{"compound": "In3ScS6", "space_group": "R3", "method": "a photodiode's simulation (drift-diffusion, with HSE06's gap and AMSET on r2SCAN's bands)", "remark": "for evenly absorbed light, since the calculation absorbs none", "photodetector bandwidth [GHz]": 6.35, "saturation current density J_sat [A/cm²]": 3377.1}
{"compound": "ZrMgSc", "space_group": "I4/mmm", "method": "DFT-r2SCAN", "formation energy from the elements [eV/atom]": 0.22}
{"compound": "BaMnTeO6", "space_group": "P312", "method": "DFT-r2SCAN", "ρ [g/cm^3]": 5.25, "energy relative to the most stable decomposition products [meV/atom]": -68, "atomization energy per atom [eV/atom]": 4.76}
{"compound": "IrAs3O9", "space_group": "C2/c", "method": "DFT-r2SCAN", "mean atomic volume [Å³/atom]": 13.9}
{"compound": "Zn8Cu4Y", "space_group": "I4/mmm", "method": "r2SCAN, Reuss's bound at 300 K", "bulk modulus in the Reuss approximation at T = 300 K from the r2SCAN meta-GGA [GPa]": 101.8}
{"compound": "Hf3Ir", "space_group": "I-42m", "method": "DFT-r2SCAN", "ρ [g/cm^3]": 15.03, "energy relative to the most stable decomposition products [meV/atom]": 28, "atomization energy per atom [eV/atom]": 7.13, "DOS at the Fermi level [per eV per atom]": 0.95}
{"compound": "AlCo2", "space_group": "P-3m1", "method": "DFT-r2SCAN", "second-highest principal plasma energy divided by the highest": 1, "solar absorptance of a flat surface [%]": 38, "luminous transmittance in daylight (10 nm film) [%]": 37, "plasmonic quality factor −ε1/ε2 at 633 nm": 0.75, "R(633 nm) [%]": 65, "633 nm reflectivity contrast between light polarizations [points]": 5}
{"compound": "Cd2Sb2O7", "space_group": "Fd-3m", "method": "DFT-HSE06", "ion-clamped dielectric constant": 3.97, "lowest optical phonon frequency ω_opt(Γ) [1/cm]": 75, "maximum phonon frequency ω_max at Γ (with NAC) [1/cm]": 846}